Stillinger-Weber (force field) predicts that ordered Zn0.25Cd0.75S (space group P63mc) has a ΔH_mix relative to CdS (P63mc) and ZnS (P63mc) of 11.68 meV/atom.